Calculated properties

Within r2SCAN+rVV10, pseudomorphic Ru/Mg(0001) is found to have a biaxial misfit strain (positive if stretched) (against its own hcp (0001)) of 17.8 %.

pseudomorphic Pb on clean ZrN(100) was studied in r2SCAN+rVV10, where its biaxial misfit strain (positive if stretched) (against its own fcc (100)) equals -7.6 %.

Within r2SCAN+rVV10, pseudomorphic Nb on Mo(110) is found to have a biaxial misfit strain (positive if stretched) (against its own bcc (110)) of -4.6 %.

Within r2SCAN+rVV10, pseudomorphic Nb/Fe(100) is found to have a biaxial misfit strain (positive if stretched) (against its own bcc (100)) of -13.3 % and a biaxial misfit strain (positive if stretched) (against fcc (100) at the same volume per atom) of -2.7 %.

pseudomorphic Re on Pt(100) was studied in r2SCAN+rVV10, where its biaxial misfit strain (positive if stretched) (against fcc (100) at the same volume per atom) equals 1.2 %.

pseudomorphic Ti on Zr(0001) was studied in r2SCAN+rVV10, where its biaxial misfit strain (positive if stretched) (against its own hcp (0001)) equals 10.4 %.

Within r2SCAN+rVV10, pseudomorphic Ta on Rh(110) is found to have a biaxial misfit strain (positive if stretched) (against fcc (110) at the same volume per atom) of -8.7 %.

Within r2SCAN+rVV10, pseudomorphic Ta on clean MgO(100) is found to have a biaxial misfit strain (positive if stretched) (against its own bcc (100)) of -10.0 % and a biaxial misfit strain (positive if stretched) (against fcc (100) at the same volume per atom) of 1.1 %.

pseudomorphic Ir/Zr(0001) was studied in r2SCAN+rVV10, where its biaxial misfit strain (positive if stretched) (against its own fcc (111)) equals 19.3 %.

pseudomorphic Ir/Au(100) was studied in r2SCAN+rVV10, where its biaxial misfit strain (positive if stretched) (against its own fcc (100)) equals 7.0 % and its biaxial misfit strain (positive if stretched) (against bcc (100) at the same volume per atom) equals -4.7 %.

pseudomorphic Re on Cu(111) was studied in r2SCAN+rVV10, where its biaxial misfit strain (positive if stretched) (against its own hcp (0001)) equals -8.5 %.

Within r2SCAN+rVV10, pseudomorphic Ir on Nb(100) is found to have a biaxial misfit strain (positive if stretched) (against its own fcc (100)) of 21.5 % and a biaxial misfit strain (positive if stretched) (against bcc (100) at the same volume per atom) of 8.2 %.

Within r2SCAN+rVV10, pseudomorphic Ti/Pt(100) is found to have a biaxial misfit strain (positive if stretched) (against fcc (100) at the same volume per atom) of -4.1 %.

Within r2SCAN+rVV10, pseudomorphic Re/Nb(100) is found to have a biaxial misfit strain (positive if stretched) (against bcc (100) at the same volume per atom) of 7.0 %.

pseudomorphic Ti on clean TaC(100) was studied in r2SCAN+rVV10, where its biaxial misfit strain (positive if stretched) (against bcc (100) at the same volume per atom) equals -3.1 %.

pseudomorphic Rh/V(100) was studied in r2SCAN+rVV10, where its biaxial misfit strain (positive if stretched) (against its own fcc (100)) equals 11.1 % and its biaxial misfit strain (positive if stretched) (against bcc (100) at the same volume per atom) equals -1.0 %.

Within r2SCAN+rVV10, pseudomorphic Au/Nb(100) is found to have a biaxial misfit strain (positive if stretched) (against its own fcc (100)) of 13.6 % and a biaxial misfit strain (positive if stretched) (against bcc (100) at the same volume per atom) of 1.2 %.

Within r2SCAN+rVV10, pseudomorphic Ir on 1L-WS2 is found to have a biaxial misfit strain (positive if stretched) (against its own fcc (111)) of 16.9 %.

Within r2SCAN+rVV10, pseudomorphic Zn on clean ZrN(100) is found to have a biaxial misfit strain (positive if stretched) (against bcc (100) at the same volume per atom) of 6.0 %.

pseudomorphic Pd on Re(0001) was studied in r2SCAN+rVV10, where its biaxial misfit strain (positive if stretched) (against its own fcc (111)) equals 0.0 %.

Within r2SCAN+rVV10, pseudomorphic Os/Al(100) is found to have a biaxial misfit strain (positive if stretched) (against fcc (100) at the same volume per atom) of 4.5 %.

Within r2SCAN+rVV10, pseudomorphic Au on 1L-WSe2 is found to have a biaxial misfit strain (positive if stretched) (against its own fcc (111)) of 13.8 %.

Within r2SCAN+rVV10, pseudomorphic Ni/Pd(111) is found to have a biaxial misfit strain (positive if stretched) (against its own fcc (111)) of 12.2 %.

pseudomorphic Mo/V(100) was studied in r2SCAN+rVV10, where its biaxial misfit strain (positive if stretched) (against its own bcc (100)) equals -5.3 %.